CH3C(C)CH* + O* → CH2C(C)CH* + OH* step on the (10-15) surface of Ru | harmonic transition-state theory on RPBE//rev-vdW-DF2 | base-10 logarithm of the per-site forward rate constant in s⁻¹ at 200 °C and unit coverages: -3.4 | base-10 logarithm of the per-site forward rate constant in s⁻¹ at 300 °C and unit coverages: -0.7 | base-10 logarithm of the per-site forward rate constant in s⁻¹ at 400 °C and unit coverages: 1.2 | log10 of the reverse rate constant in s⁻¹ at 300 °C, per site at unit coverages: 5.8